Relaxed structures from a DFT study of the reaction W(CH3)6* → W(CH3)5* + CH3* on Si-terminated tetragonal WSi2(112) precovered with 3.2 N(CH3)2 per nm²

They can include metastable forms and reference structures, such as a clean host or a free molecule. Learned potentials proposed many of the starting structures, and made any amorphous part.

A slab (C8H24N4Si60W24), relaxed in rev-vdW-DF2 with the first 48 atoms held:
120
Lattice="12.8777 0 0 -3.2607 9.6582 0 0 0 30" pbc="T T F"
Si 3.079 3.092 6
Si 9.518 3.092 6
Si -0.154 6.311 6
Si 6.285 6.311 6
Si 3.051 9.531 6
Si 9.49 9.531 6
Si 5.51 2.3 6.67
Si 11.949 2.3 6.67
Si 2.276 5.519 6.67
Si 8.715 5.519 6.67
Si -0.957 8.739 6.67
Si 5.482 8.739 6.67
W 1.479 1.485 7.321
W 7.918 1.485 7.321
W 4.685 4.705 7.321
W 11.124 4.705 7.321
W 1.451 7.924 7.321
W 7.89 7.924 7.321
Si 3.887 0.671 7.973
Si 10.326 0.671 7.973
Si 0.654 3.89 7.973
Si 7.093 3.89 7.973
Si 3.86 7.109 7.973
Si 10.299 7.109 7.973
Si 3.085 3.098 8.643
Si 9.524 3.098 8.643
Si -0.148 6.317 8.643
Si 6.29 6.317 8.643
Si 3.057 9.537 8.643
Si 9.496 9.537 8.643
W 5.493 2.283 9.294
W 11.932 2.283 9.294
W 2.26 5.503 9.294
W 8.699 5.503 9.294
W -0.973 8.722 9.294
W 5.465 8.722 9.294
Si 1.462 1.468 9.946
Si 7.901 1.468 9.946
Si 4.668 4.688 9.946
Si 11.107 4.688 9.946
Si 1.435 7.907 9.946
Si 7.874 7.907 9.946
Si 3.893 0.676 10.616
Si 10.332 0.676 10.616
Si 0.66 3.896 10.616
Si 7.099 3.896 10.616
Si 3.866 7.115 10.616
Si 10.304 7.115 10.616
W 3.077 3.097 11.265
W 9.521 3.095 11.258
W -0.153 6.314 11.269
W 6.289 6.311 11.251
W 3.056 9.534 11.256
W 9.494 9.531 11.258
Si 5.509 2.299 11.879
Si 11.949 2.308 11.875
Si 2.272 5.522 11.887
Si 8.719 5.517 11.876
Si -0.964 8.746 11.891
Si 5.479 8.741 11.876
Si 1.467 1.448 12.787
Si 7.899 1.453 12.798
Si 4.671 4.668 12.78
Si 11.105 4.68 12.77
Si 1.443 7.89 12.781
Si 7.861 7.9 12.762
W 3.916 0.691 13.159
W 10.349 0.691 13.156
W 0.681 3.921 13.174
W 7.118 3.911 13.165
W 3.892 7.125 13.154
W 10.319 7.136 13.162
Si 6.264 6.269 13.843
Si 3.084 3.039 13.868
Si 9.509 3.051 13.867
Si -0.153 6.271 13.873
Si 3.043 9.459 13.859
Si 9.476 9.464 13.875
Si 12.109 2.229 14.347
Si 8.771 5.542 14.354
Si 5.708 2.213 14.516
Si 2.532 5.434 14.525
Si -0.706 8.645 14.521
Si 5.658 8.675 14.51
N 5.771 8.624 16.246
H 2.615 1.127 16.315
N 5.781 2.177 16.252
N 2.359 5.47 16.259
N -0.968 8.705 16.25
H 9.665 0.971 16.36
H 6.574 4.123 16.36
H 2.818 7.525 16.356
H 4.963 0.244 16.467
H 1.796 3.45 16.479
H 5.134 6.623 16.477
H -1.436 6.662 16.505
C 2.081 0.345 16.874
H 1.003 0.613 16.896
C 2.291 6.757 16.941
C 9.593 0.078 16.996
C 6.324 3.283 17.023
C 1.718 4.407 17.014
C 5.644 7.416 17.044
C -1.645 7.637 16.968
H 10.13 7.777 16.973
C 5.464 1.017 17.066
H 1.242 7.091 17.073
H 0.64 4.611 17.181
H 6.639 7.039 17.357
H 7.348 9.502 17.375
H 6.383 0.578 17.505
H 7.245 2.982 17.562
H 5.59 3.634 17.773
H 2.45 0.339 17.916
H 8.955 0.317 17.868
H 4.792 1.296 17.899
H 2.759 6.689 17.939
H 2.203 4.297 18.002
H -1.298 7.609 18.017
H 5.057 7.615 17.959
